Experimentally, CaBe(PO4)(OH) (P21/c) has a density of 2.94 g/cm³ (hydroxyl-herderite, calculated from unit cell, X-ray cell). Within r2SCAN, CaBe(PO₄)(OH) [P2₁/c] is found to have a ρ_calc of 2.97 g/cm3, an energy above the convex hull of competing phases of -13 meV atom⁻¹ and an atomisation energy per atom of 5.58 eV per atom.

Within r2SCAN, Zn₆Ga₁₀Ge₉N₂₆ [P3] is found to have a ρ_calc of 5.97 g/cm3, an energy above the convex hull of competing phases of 33 meV atom⁻¹ and an atomisation energy per atom of 4.26 eV per atom.

When Y2O3 (C2/m) is measured, the density is 5.41 g/cm³ (monoclinic, theoretical (X-ray) density). When Y2O3 (cubic, Ia-3) is measured, the cohesive energy is 7.27 eV per atom (atomization enthalpy at 298 K, thermochemical cycle). monoclinic Y₂O₃ [C2/m] was studied in r2SCAN, where its ρ_calc equals 5.45 g/cm3, its energy above the convex hull of competing phases equals 34 meV atom⁻¹ and its atomisation energy per atom equals 7.19 eV per atom.

As measured, Bi2WO6 (Pca21) has a density of 9.5 g/cm³. Bi₂WO₆ [P2₁2₁2₁] was studied in r2SCAN, where its ρ_calc equals 8.76 g/cm3, its energy above the convex hull of competing phases equals 57 meV atom⁻¹ and its atomisation energy per atom equals 5.07 eV per atom.